Relaxed structures from a DFT study of an adatom of K on free-standing monolayer GaSe

They can include metastable forms and reference structures, such as a clean host or a free molecule. Learned potentials proposed many of the starting structures, and made any amorphous part.

A slab (Ga72KSe72, net moment 1 μB), relaxed in rev-vdW-DF2:
145
Lattice="22.7553 0 0 -11.3777 19.7067 0 0 0 21" pbc="T T F"
Se -0.005 2.213 6.901
Se 3.793 2.204 6.92
Se 7.584 2.195 6.928
Se 11.374 2.193 6.929
Se 15.164 2.193 6.931
Se 18.953 2.203 6.919
Se -1.903 5.483 6.928
Se 1.892 5.484 6.926
Se 5.685 5.481 6.928
Se 9.477 5.477 6.929
Se 13.269 5.476 6.929
Se 17.06 5.479 6.928
Se -3.797 8.761 6.929
Se -0.006 8.764 6.928
Se 3.786 8.762 6.929
Se 7.577 8.759 6.928
Se 11.373 8.757 6.928
Se 15.167 8.758 6.928
Se -5.689 12.041 6.926
Se -1.899 12.045 6.928
Se 1.889 12.045 6.928
Se 5.678 12.042 6.926
Se 9.469 12.036 6.919
Se 13.275 12.035 6.919
Se -7.572 15.32 6.902
Se -3.79 15.329 6.926
Se -0.004 15.33 6.929
Se 3.781 15.329 6.928
Se 7.563 15.32 6.901
Se 11.373 15.318 6.896
Se -9.475 18.621 6.897
Se -5.682 18.615 6.919
Se -1.897 18.615 6.928
Se 1.889 18.615 6.928
Se 5.672 18.614 6.919
Se 9.466 18.621 6.902
Ga -0.003 0.015 8.039
Ga -9.475 16.418 8.039
Ga 9.467 16.417 8.039
Ga 3.8 0.01 8.074
Ga 7.59 0.007 8.104
Ga 11.373 0.006 8.109
Ga 15.157 0.005 8.106
Ga 18.943 0.012 8.075
Ga -1.904 3.294 8.094
Ga 1.894 3.296 8.093
Ga 5.692 3.294 8.104
Ga 9.481 3.289 8.108
Ga 13.266 3.289 8.108
Ga 17.056 3.294 8.106
Ga -0.005 6.577 8.105
Ga 3.79 6.575 8.107
Ga 7.582 6.571 8.108
Ga 11.373 6.567 8.108
Ga 15.163 6.57 8.109
Ga 18.954 6.574 8.108
Ga 9.474 9.846 8.104
Ga 13.271 9.846 8.104
Ga -1.901 9.857 8.108
Ga 1.889 9.857 8.108
Ga 5.682 9.853 8.107
Ga 17.063 9.852 8.107
Ga -7.584 13.134 8.092
Ga -3.793 13.138 8.105
Ga -0.005 13.141 8.108
Ga 3.783 13.138 8.105
Ga 7.574 13.135 8.093
Ga 11.372 13.126 8.074
Ga -5.685 16.424 8.092
Ga -1.896 16.427 8.107
Ga 1.887 16.427 8.108
Ga 5.677 16.424 8.093
Ga -0.002 0.041 10.494
Ga 3.852 0.04 10.536
Ga 18.891 0.042 10.537
Ga 11.372 13.067 10.536
Ga -9.453 16.406 10.494
Ga 9.445 16.404 10.494
Ga 7.598 0.01 10.565
Ga 11.373 0.007 10.569
Ga 15.148 0.008 10.567
Ga 1.899 3.3 10.555
Ga 5.699 3.301 10.565
Ga 9.482 3.291 10.568
Ga 13.264 3.29 10.569
Ga 17.048 3.3 10.567
Ga 20.846 3.298 10.556
Ga -0.005 6.577 10.565
Ga 3.79 6.576 10.567
Ga 7.583 6.57 10.568
Ga 11.373 6.565 10.568
Ga 15.162 6.57 10.569
Ga 18.953 6.575 10.568
Ga 9.472 9.836 10.565
Ga 13.272 9.837 10.565
Ga -1.901 9.857 10.568
Ga 1.89 9.857 10.568
Ga 5.682 9.852 10.568
Ga 17.062 9.851 10.567
Ga -3.794 13.139 10.564
Ga -0.006 13.141 10.568
Ga 3.783 13.138 10.565
Ga 7.573 13.127 10.555
Ga 15.171 13.127 10.554
Ga -5.679 16.427 10.554
Ga -1.896 16.427 10.567
Ga 1.886 16.427 10.568
Ga 5.671 16.427 10.556
Se -0.004 2.186 11.73
Se 3.792 2.201 11.742
Se 7.584 2.195 11.748
Se 15.162 2.194 11.748
Se 18.954 2.201 11.746
Se -1.901 5.476 11.743
Se 1.891 5.477 11.745
Se -3.797 8.762 11.75
Se -0.006 8.762 11.749
Se 3.786 8.762 11.749
Se 11.372 8.757 11.748
Se -5.695 12.046 11.744
Se -1.902 12.046 11.749
Se 1.891 12.047 11.749
Se 5.684 12.046 11.745
Se 9.472 12.038 11.741
Se 13.273 12.038 11.741
Se -7.594 15.333 11.727
Se -3.798 15.331 11.744
Se -0.005 15.33 11.75
Se 3.789 15.331 11.743
Se 7.586 15.332 11.729
Se 11.375 15.322 11.663
Se -9.478 18.618 11.662
Se -5.685 18.615 11.741
Se 5.675 18.614 11.746
Se 9.469 18.619 11.658
Se 11.373 2.194 11.751
Se 5.685 5.481 11.751
Se 9.477 5.477 11.75
Se 13.268 5.476 11.751
Se 17.059 5.481 11.752
Se 7.577 8.759 11.751
Se 15.167 8.759 11.751
Se -1.898 18.615 11.751
Se 1.887 18.615 11.752
K 11.364 17.526 14.104

A slab (Ga72KSe72, charge -1), relaxed in rev-vdW-DF2:
145
Lattice="22.7553 0 0 -11.3777 19.7067 0 0 0 21" pbc="T T F"
Se 18.961 2.31 6.827
Se 5.591 18.55 6.787
Se 15.158 2.195 6.929
Se 13.252 5.481 6.941
Se 17.047 5.532 6.931
Se 15.158 8.789 6.945
Se 3.751 2.168 7.032
Se 7.55 2.176 7.011
Se 11.352 2.183 6.961
Se 1.866 5.43 7.043
Se -1.897 5.488 6.997
Se 5.658 5.45 7.016
Se 9.452 5.463 6.98
Se 3.778 8.732 7.018
Se 7.565 8.741 6.999
Se -3.789 8.787 6.971
Se 0.006 8.759 7.004
Se 11.36 8.759 6.973
Se -1.885 12.05 6.992
Se 1.907 12.038 7.006
Se 5.69 12.033 7.008
Se 9.462 12.032 6.977
Se -5.687 12.06 6.987
Se 13.273 12.062 6.962
Se -7.58 15.33 6.982
Se -3.79 15.332 7.007
Se 0.006 15.323 6.985
Se 3.803 15.309 6.987
Se -5.698 18.6 7.001
Se -1.903 18.608 6.99
Se 1.877 18.608 6.963
Se 9.404 18.619 7.009
Se -0.061 2.112 7.114
Se 7.642 15.344 7.106
Se 11.312 15.374 7.134
Se -9.537 18.634 7.126
Ga 18.77 0.092 8.028
Ga 13.267 3.281 8.112
Ga 17.077 3.312 8.07
Ga -3.803 6.587 8.137
Ga 11.362 6.559 8.138
Ga 15.149 6.592 8.113
Ga -5.697 9.863 8.141
Ga 13.263 9.869 8.132
Ga 5.688 16.466 8.143
Ga 3.826 19.686 8.09
Ga 1.832 3.224 8.228
Ga 5.644 3.258 8.198
Ga 9.464 3.27 8.158
Ga 20.802 3.283 8.195
Ga 3.759 6.536 8.201
Ga 7.559 6.549 8.174
Ga -0.019 6.567 8.193
Ga 5.675 9.841 8.183
Ga 9.465 9.85 8.16
Ga -1.893 9.859 8.168
Ga 1.893 9.852 8.188
Ga -3.784 13.14 8.168
Ga 0.012 13.142 8.173
Ga 3.802 13.141 8.184
Ga 7.587 13.128 8.198
Ga 11.361 13.123 8.154
Ga -7.592 13.152 8.161
Ga -9.465 16.417 8.199
Ga -5.697 16.422 8.186
Ga -1.883 16.423 8.17
Ga 1.911 16.424 8.15
Ga -7.585 19.689 8.233
Ga -3.802 19.686 8.18
Ga 0.004 19.703 8.152
Ga 9.446 16.568 8.368
Ga 11.252 19.624 8.428
Ga 19.171 0.258 10.446
Ga 17.044 3.345 10.532
Ga 11.443 -0.001 10.607
Ga 9.473 3.267 10.616
Ga 13.272 3.275 10.567
Ga 7.562 6.542 10.631
Ga 11.367 6.548 10.595
Ga -0.013 6.579 10.649
Ga 15.148 6.592 10.568
Ga 18.936 6.611 10.595
Ga 5.672 9.832 10.641
Ga 9.469 9.829 10.62
Ga 13.281 9.83 10.591
Ga -5.695 9.862 10.599
Ga -1.889 9.863 10.626
Ga 1.902 9.864 10.645
Ga 11.412 13.009 10.594
Ga -7.575 13.13 10.624
Ga -3.77 13.137 10.624
Ga 7.595 13.109 10.648
Ga 0.025 13.151 10.631
Ga 3.825 13.163 10.641
Ga -1.856 16.425 10.627
Ga 1.942 16.438 10.608
Ga -9.417 16.463 10.634
Ga 5.761 16.498 10.607
Ga -3.752 19.685 10.638
Ga 3.954 19.697 10.555
Ga 21.685 0.065 10.741
Ga 1.798 3.175 10.684
Ga 5.642 3.252 10.658
Ga 20.778 3.369 10.669
Ga 3.75 6.524 10.659
Ga -5.661 16.421 10.653
Ga -7.548 19.649 10.684
Ga 9.526 16.515 10.881
Se 15.179 2.197 11.71
Se 17.023 5.525 11.746
Se 11.463 15.176 11.734
Se -9.472 18.637 11.706
Se 1.999 18.636 11.75
Se 5.915 18.703 11.715
Se 7.583 2.176 11.806
Se 11.389 2.191 11.779
Se 18.847 2.337 11.817
Se 1.85 5.424 11.827
Se 5.672 5.452 11.825
Se 9.477 5.459 11.791
Se 13.272 5.465 11.755
Se -1.942 5.568 11.824
Se 3.777 8.732 11.822
Se 7.578 8.732 11.806
Se 11.381 8.735 11.773
Se -3.806 8.791 11.789
Se 0.003 8.78 11.82
Se 15.166 8.758 11.775
Se -5.675 12.039 11.791
Se 5.689 12.015 11.825
Se 9.495 11.998 11.821
Se 13.31 11.984 11.805
Se -1.875 12.052 11.806
Se 1.919 12.063 11.815
Se -7.548 15.297 11.833
Se -3.751 15.32 11.806
Se 0.044 15.342 11.801
Se 7.564 15.276 11.825
Se 3.845 15.372 11.785
Se -1.827 18.613 11.802
Se -0.161 2.177 11.854
Se 3.763 2.153 11.851
Se -5.609 18.59 11.85
Se 9.836 18.203 12.589
K 12.404 17.005 14.213
